Crystal	Space group	Case	Theory	Remark	Result
zinc-blende Si0.5Ge0.5	-	v_Si–H_i center, chemically ordered alloy, most stable configuration at every charge state	r²SCAN	not checked against measurements	lowest principal value of the elastic dipole tensor for q = +1, E_F = E_VBM (positive = expansive) -5.9 eV; intermediate principal value of the elastic dipole tensor (positive = expansive) for charge state +1, Fermi level at the VBM -5.9 eV; maximum eigenvalue of the elastic dipole tensor P_ij for q = +1 and E_F = E_VBM (positive = expansive) 7.6 eV
baddeleyite (zirconium(IV) oxide)	-	N_O–v_O center, at the lowest point of the migration energy curve	HSE06	a rival form or path lies close; not checked against measurements	lowest principal value of the elastic dipole tensor for q = -1, E_F = E_VBM (positive = expansive) -1.9 eV; intermediate principal value of the elastic dipole tensor (positive = expansive) for charge state -1, Fermi level at the VBM 0.0 eV; maximum eigenvalue of the elastic dipole tensor P_ij for q = -1 and E_F = E_VBM (positive = expansive) 5.2 eV
rutile tin(IV) oxide	-	Ga_Sn, most favourable atomic arrangement for each defect charge	HSEsol	the supercell may bias an open shell's anisotropy; not checked against measurements	lowest principal value of the elastic dipole tensor for q = +1, E_F = E_VBM (positive = expansive) -11.9 eV; intermediate principal value of the elastic dipole tensor (positive = expansive) for charge state +1, Fermi level at the VBM -4.3 eV; maximum eigenvalue of the elastic dipole tensor P_ij for q = +1 and E_F = E_VBM (positive = expansive) 6.9 eV
C-type yttrium sesquioxide	-	Si_Y–v_O center, most favourable atomic arrangement for each defect charge	r²SCAN	the supercell may bias an open shell's anisotropy; not checked against measurements	lowest principal value of the elastic dipole tensor for q = +2, E_F = E_VBM (positive = expansive) -14.7 eV; intermediate principal value of the elastic dipole tensor (positive = expansive) for charge state +2, Fermi level at the VBM -12.6 eV; maximum eigenvalue of the elastic dipole tensor P_ij for q = +2 and E_F = E_VBM (positive = expansive) -8.5 eV
Si (elemental silicon)	-	As_Si–v_Si center, most favourable atomic arrangement for each defect charge	r²SCAN	the spin is unsure	lowest principal value of the elastic dipole tensor for q = -1, E_F = E_VBM (positive = expansive) -27.0 eV; intermediate principal value of the elastic dipole tensor (positive = expansive) for charge state -1, Fermi level at the VBM -7.9 eV; maximum eigenvalue of the elastic dipole tensor P_ij for q = -1 and E_F = E_VBM (positive = expansive) -2.7 eV
anatase TiO2	I41/amd	N on O's site, in its lowest form at each charge	DD-r²SCAN	not checked against measurements	lowest principal value of the elastic dipole tensor for q = -1, E_F = E_VBM (positive = expansive) 0.7 eV; intermediate principal value of the elastic dipole tensor (positive = expansive) for charge state -1, Fermi level at the VBM 2.8 eV; maximum eigenvalue of the elastic dipole tensor P_ij for q = -1 and E_F = E_VBM (positive = expansive) 6.5 eV
HfO2	Pca21	N on O's site next to Ti on Hf's site, in its lowest form at each charge	HSE06	not checked against measurements	lowest principal value of the elastic dipole tensor for q = +1, E_F = E_VBM (positive = expansive) -5.6 eV; intermediate principal value of the elastic dipole tensor (positive = expansive) for charge state +1, Fermi level at the VBM -1.5 eV; maximum eigenvalue of the elastic dipole tensor P_ij for q = +1 and E_F = E_VBM (positive = expansive) 2.9 eV
wurtzite ZnO	P63mc	Ti on Zn's site next to a vacancy of Zn, in the lowest form on its migration path	GGA-PBEsol	a rival form or path lies close; not checked against measurements	minimum principal component of the elastic dipole tensor for q = 0 (positive = expansive) 0.8 eV; middle principal value of the elastic dipole tensor P_ij at q = 0 (positive = expands the crystal) 2.5 eV; largest principal value of the elastic dipole tensor in charge state 0 (positive for lattice expansion) 3.3 eV
α-quartz silicon(IV) oxide	-	B_Si–Cu_i center, most favourable atomic arrangement for each defect charge	DD-r²SCAN	not checked against measurements	minimum principal component of the elastic dipole tensor for q = 0 (positive = expansive) -3.9 eV; middle principal value of the elastic dipole tensor P_ij at q = 0 (positive = expands the crystal) -2.3 eV; largest principal value of the elastic dipole tensor in charge state 0 (positive for lattice expansion) 1.9 eV
alpha-Al2O3	R-3c	vacancy of O next to a vacancy of O, in its lowest form at each charge	r²SCAN	not checked against measurements	minimum principal component of the elastic dipole tensor for q = 0 (positive = expansive) -6.3 eV; middle principal value of the elastic dipole tensor P_ij at q = 0 (positive = expands the crystal) -2.4 eV; largest principal value of the elastic dipole tensor in charge state 0 (positive for lattice expansion) -0.8 eV
C54 titanium disilicide	Fddd, no. 70	Ta_Ti	GGA-PBEsol	not checked against measurements	lowest principal elastic dipole moment (positive sign: defect expands the lattice) 1.0 eV; intermediate eigenvalue of the elastic dipole tensor (positive for lattice expansion) 1.0 eV; largest principal value of the elastic dipole tensor (positive for lattice expansion) 1.7 eV
zinc-blende ZnS	F-43m	interstitial H next to interstitial H, in its lowest form at each charge	DD-r²SCAN	not checked against measurements	minimum principal component of the elastic dipole tensor for q = 0 (positive = expansive) 3.0 eV; middle principal value of the elastic dipole tensor P_ij at q = 0 (positive = expands the crystal) 3.6 eV; largest principal value of the elastic dipole tensor in charge state 0 (positive for lattice expansion) 3.6 eV